DFT results

Compound & Case & Theory & Remark & Effective piezoelectric coefficient d33,f of a clamped film along the film normal [pm/V] \\
\hline
polar orthorhombic (Pca21) HfO2 with Lu on 6.25% of the cation sites and compensating vacancies on 1.56% of the O sites & (111) film at +2% biaxial strain, one quasi-random Hf30Lu2O63 cell, single domain, axis 1 the long one and 3 along the polarization as counted from fluorite & LDA & not checked against measurements & 0.66 \\